Simulation summary

elementary step SiH3Cl* → SiH2Cl* + H* on CoSi2(111) (Si termination) with CH2CHCH2 pre-adsorbed at 6.3 per nm², supercell area of 1.12 nm² by optB88-vdW//rev-vdW-DF2 (remark: the same calculation in rev-vdW-DF2 missed its lab check on clean surfaces' barriers; the surface itself rearranges; the layer rearranges into a higher form than its reference, and a lower one may exist; the barrier may be too high, as the path starts above the reactants' lowest state; the search may have missed a lower arrangement of the layer; a lower path may have been missed; DFT didn't follow the whole path) → reverse activation barrier from the separately adsorbed products 1.54 eV
HCHO* → HCO* + H* on Ru(0001) precovered with 5.9 CH3/nm², supercell area of 1.02 nm² by optB88-vdW//rev-vdW-DF2 (remark: the same calculation in rev-vdW-DF2 missed its lab check on clean surfaces' barriers; an adsorbed state may be short-lived) → reverse activation barrier from the separately adsorbed products 0.71 eV